Simulation summary

| Formula | Space group | Functional | Remark | Result |
|---|---|---|---|---|
| Sr4NiPtCu2P4 | Imm2 | SCAN | doubtful | DOS within ~0.4 eV of E$_F$ 0.308 states/eV per atom |
| Mg4Al3GaAs4O4 | P1 | HSE06 hybrid DFT | - | formation energy per atom -1.50 eV/atom |